First-principles data

Measurements on unstrained SiC (6H, P63mc) find a hole mass of 1 m_e. Within r2SCAN+rVV10, SiC [P-6m2, hexagonal] ([1-100] axis strained uniaxially by +2%) (remark: doubtful) is found to have a reciprocal of the direction-averaged inverse hole effective mass of 0.749 m₀.
Within optB88-vdW, MgCrO4 [Cmcm, orthorhombic] ([001] axis strained uniaxially by -1%) is found to have a reciprocal of the direction-averaged inverse hole effective mass of 2.082 m₀.
CdZn5S6 [P3m1] was studied in PBEsol+D3, where its reciprocal of the direction-averaged inverse hole effective mass equals 0.561 m₀.
Within PBE, KBiHf2O6 [C2/m, monoclinic] is found to have a reciprocal of the direction-averaged inverse hole effective mass of 0.717 m₀, a Hill-averaged shear modulus G_H of 34.50 GPa, a Young's modulus (Voigt–Reuss–Hill average) of 90.48 GPa, a polycrystalline Poisson's ratio ν (Hill average) of 0.311 and a longitudinal sound velocity v_l (polycrystalline) of 4.486 km s⁻¹.
ZrSSe [P3m1, trigonal] was studied in PBE+D3(BJ), where its reciprocal of the direction-averaged inverse hole effective mass equals 0.319 m₀, its Hill-averaged shear modulus G_H equals 27.46 GPa, its Young's modulus (Voigt–Reuss–Hill average) equals 66.66 GPa, its stiffness matrix element C11 equals 125.0 GPa and its stiffness matrix element C12 equals 25.30 GPa.
Within RPBE, Hf2N2S [P63/mmc] (-4.5% biaxial strain in the (0001) plane, other dimensions held) is found to have a reciprocal of the direction-averaged inverse hole effective mass of 0.429 m₀.
NaLaZr2O6 [Pmma, orthorhombic] (biaxially strained by +2.4% in the (010) plane) was studied in r2SCAN (remark: doubtful), where its reciprocal of the direction-averaged inverse hole effective mass equals 6.710 m₀.
Within r2SCAN+rVV10, ordered Mg0.5Zn0.5O [Cm, monoclinic] (remark: doubtful) is found to have a reciprocal of the direction-averaged inverse hole effective mass of 1.058 m₀.
ordered WS1.25Se0.75 [P3m1, trigonal] (biaxially strained by -3% in the (0001) plane) was studied in GLLB-SC, where its reciprocal of the direction-averaged inverse hole effective mass equals 1.387 m₀.
MgCdZn4O6 [Cm, monoclinic] was studied in RPBE, where its reciprocal of the direction-averaged inverse hole effective mass equals 0.595 m₀.
NaZnHCl2 [Pmmm, orthorhombic] (pressurized to 10 GPa) was studied in LDA, where its reciprocal of the direction-averaged inverse hole effective mass equals 1.020 m₀.
B3N2P [Cm] (+1.2% uniaxial strain along [010]) was studied in PBEsol, where its reciprocal of the direction-averaged inverse hole effective mass equals 0.541 m₀, its strain energy per atom equals 1.949 meV/atom and its tension-positive uniaxial stress equals 6.876 GPa.